DFT results

A surface Ge atom (bonded to 3 Ge, and to N of the adsorbate; 0.5 Å below the adsorbate-free surface's top heavy atom; one of 2 alike) beside the adsorbed product of the step Hf(NMe2)3* → Hf(NMe2)2* + NMe2* (earlier: Hf(NMe2)4 dissociates at its bond to NMe2) on adsorbate-free Ge(100) with buckled Ge-Ge dimers in a p(2×2) arrangement (θ = 0.78 nm⁻²) was studied in HSE06 ΔSCF on r2SCAN+rVV10 geometries (remark: its lab check passed, but had no case like this; a 3p hole stands in for the 3d one; the product may have lower forms), where its core-level Ge 3d5/2 binding energy (from the vacuum level of the adsorbate-free surface, calibrated to one measured line) equals 34.07 eV and its core-level Ge 3d5/2 binding-energy shift (relative to the substrate's own line) equals 0.25 eV.

Within r2SCAN ΔSCF on r2SCAN+rVV10 geometries, a surface Ge atom (bonded to 3 Ge, and to O of the adsorbate; 3.3 Å below the adsorbate-free surface's top heavy atom) beside reacted O3 (split into 2 × O (on Si) and O (on Ge and Si)) on Cl-terminated Si₀.₅Ge₀.₅(100)-(2×1) (one Cl per dimer atom) (θ = 0.82 nm⁻²) (remark: one random arrangement of the alloy; a 3p hole stands in for the 3d one; other products may be lower) is found to have a core-level Ge 3d5/2 binding energy (from the vacuum level of the adsorbate-free surface, calibrated to one measured line) of 35.50 eV, a core-level Ge 3d5/2 binding-energy shift (relative to the substrate's own line) of 0.52 eV, an initial-state part of the Ge 3d5/2 shift (relative to the substrate's own line) of 0.30 eV and a final-state (screening) part of the Ge 3d5/2 shift (relative to the substrate's own line) of 0.22 eV.